Compound, Case, Functional, Remark, "Kinetic energy of the atoms that stay (at the run's end, after 287 fs) [eV]", "Gain in potential energy (at the run's end, after 287 fs) [eV]", "Energy carried off by the damping that stands for the surrounding solid (at the run's end, after 287 fs) [eV]"
rearranged a-Si3N4 slab with NH2 and NH species, "one impact of a neutral 35 eV Ar atom, incident along the normal, aimed at a point 0.1 Å from the highest Si atom, on a line that passes 0.60 Å from H 0.7 Å above the top and 0.66 Å from N at the top, slab at 0 K", r²SCAN molecular dynamics, "the total energy wasn't well conserved; one trajectory, not a mean; a learned potential made the glass", 9.38, 15.16, 10.65